Calculated properties

Calculations on an O atom (bonded to 1 In, 1 Ga and 1 Zn; 3.26 Å from the defect) at an O vacancy (charge 0; the missing O was bonded to 2 In and 2 Zn; nearest metals In at 1.5 Å, Zn at 1.8 Å, Zn at 2.2 Å, Ga at 3.0 Å and In at 3.1 Å) in amorphous 1:1:4 indium-gallium-zinc oxide with LAK on r2SCAN geometries (remark: such values missed their lab check; a learned potential made the glass) yield a ¹⁷O quadrupolar coupling constant C_Q of 3.46 MHz. With HSE06 on r2SCAN geometries, we obtain for an O atom (bonded to 4 Zn at 1.95 to 2.02 Å) in a-In-Zn-O (cation ratio In:Zn = 1:2) (defect-free, melt-quenched sample 3) (remark: such values missed their lab check; a learned potential made the glass) a ¹⁷O quadrupolar coupling constant C_Q of 2.66 MHz.